Simulation summary

Compound	System	Theory	Remark	Result
α-cristobalite SiO2(101) with 4.9 single silanols per nm²	reaction O-Hf(NEt2)3* + H2O + H2O → O-Hf(NEt2)2(OH)* + HNEt2 + H2O (co-reactant's ligand exchange; following O-H* + Hf(NEt2)4 → O-Hf(NEt2)3* + HNEt2; the grafted Hf is bonded to one O and one OH of the surface), 1.63 nm² cell	ωB97M-V//r2SCAN+rVV10	not checked against measurements; other bonds change too	energy of the separated products relative to the separated reactants -1.42 eV; reaction energy ΔE, separated reactants → adsorbed products (before desorption) -2.03 eV; total desorption energy of the two gaseous products 0.61 eV
reaction AlH(iPr-amd)* → Al(iPr-amd)* + H* on Co(0001)	iPr-amd: N,N'-diisopropylacetamidinate	r2SCAN+rVV10//rev-vdW-DF2	this method puts whole depositions too far uphill	ΔE of reaction with adsorbates at infinite separation -1.42 eV
the reaction SiI2N(CH3)2* → N(CH3)2* + SiI2* on Si-terminated tetragonal MoSi2(112)	-	rev-vdW-DF2	not checked against measurements; a pose with a barely broken bond is lower	ΔE of reaction with adsorbates at infinite separation 0.08 eV
elementary step CH2NH* + * → CH2* + NH* on Si-terminated TiSi2(111) in the C54 phase	-	r2SCAN+rVV10//rev-vdW-DF2	not checked against measurements	ΔE of reaction with adsorbates at infinite separation -0.22 eV
the reaction Ru(dmbd)(CO)3* → Ru(dmbd)(CO)2* + CO* on Ru(10-15)	dmbd: 2,3-dimethylbutadiene	r2SCAN+rVV10//rev-vdW-DF2	this method puts whole depositions too far uphill; a bond is so stretched that an adsorbate may be little more than its pieces	ΔE of reaction with adsorbates at infinite separation -2.04 eV
bare Mo(110)	reaction SiMe3(NEt2) → SiMe3* + NEt2* (SiMe3(NEt2) = (diethylamino)trimethylsilane), 1.12 nm² cell	r2SCAN+rVV10	not checked against measurements	reaction energy with the products still adsorbed, referenced to the separated reactants -2.57 eV
reaction cyclo[C(CH2CH3)CH2CH2CHCH]* → EtCpH* + H* on Al-terminated RuAl(100)	EtCpH: 1-ethylcyclopentadiene	optB88-vdW//rev-vdW-DF2	not checked against measurements	ΔE of reaction with adsorbates at infinite separation 0.12 eV
bare Si(100) slab with buckled Si–Si dimers in p(2×2) periodicity	reaction SnCl4 → SnCl3* + Cl*, in-plane cell area 1.18 nm²	optB88-vdW//r2SCAN+rVV10	not checked against measurements	reaction energy with the products still adsorbed, referenced to the separated reactants -3.43 eV
the reaction Ti(CH3)2Cp2* → Ti(CH2)(CH3)Cp2* + H* on Al-terminated Al3Ti(110)	-	r2SCAN+rVV10//rev-vdW-DF2	this method puts whole depositions too far uphill	ΔE of reaction with adsorbates at infinite separation -0.24 eV
CH3C(CH)NCCH2* → CH3CCH* + CH2CN* on Si-terminated CoSi2(111)	-	RPBE//rev-vdW-DF2	not checked against measurements	ΔE of reaction with adsorbates at infinite separation 0.09 eV
Al–ligand bond scission on Al-terminated Al3Ta(110) (Al(N(CH3)2)(C2H5)* → Al(C2H5)* + N(CH3)2*)	-	r2SCAN+rVV10//rev-vdW-DF2	this method puts whole depositions too far uphill	ΔE of reaction with adsorbates at infinite separation 0.59 eV
CH2CH(a) → CH2(a) + CH(a), θ-CuAl2(001), Al termination	-	r2SCAN+rVV10//rev-vdW-DF2	not checked against measurements	ΔE of reaction with adsorbates at infinite separation -0.52 eV
the reaction CH3C(CH2)(CH3)NH2* → CH3C(CH)(CH3)NH2* + H* on Cu(111)	-	rev-vdW-DF2	not checked against measurements	ΔE of reaction with adsorbates at infinite separation 0.62 eV
a-Al2O3 (7.2 OH/nm²)	reaction O-H* + hexyne → O-(hexyne·H)* (hexyne = 3-hexyne), in-plane cell area 1.11 nm²	optB88-vdW//r2SCAN+rVV10	not checked against measurements; includes a surface proton's move; one patch of a glass that a learned potential made; the slab has a lower form	ΔEr for forming the adsorbed products from the non-interacting reactants, with the surface annealed -0.74 eV
PSG with a 1:8 P:Si atomic ratio (modeled as Si32P4O74)	reaction P-O + HCl → P-Cl + H-O of one molecule with one P-O bond, at a representative 1.57 Å P–O bond, attacked P coordinated by 4 O, leaving O by 1 P and 1 Si, P–O–Si angle 122°	rev-vdW-DF2 on r2SCAN+rVV10 geometries	the same calculation in r2SCAN+rVV10 missed its lab check on reaction energies; the glass is a bond-switching model; other bonds change too	energy change on reaction, starting from the free gas and the gas-free glass (negative when favoured) 1.00 eV
*CH3CH(CH3)CH3 → *CH3CH(CH2)CH3 + *H on the Al/Ni-terminated NiAl(110) facet	-	r2SCAN+rVV10//rev-vdW-DF2	not checked against measurements	ΔE of reaction with adsorbates at infinite separation 0.57 eV